Within DFT (r2SCAN), ordered Cd0.8Zn0.2O (space group I4) is found to have a largest shear thickness coupling k2 of 10.0 %, a largest clamped film e31f of 1.53 C/m² and a largest harvesting figure of 9.0 GPa.